First-principles data

| compound | symmetry | case | method | energy relative to the Cm phase (form 1) [meV per atom] |
|---|---|---|---|---|
| CdZnO2 | Cm, no. 8 | space group Cm (form 2) before optimization | DFT-r2SCAN | -6.23 |
| InGaAlSb3 | Imm2, no. 44 | - | DFT-PBEsol | 1.48 |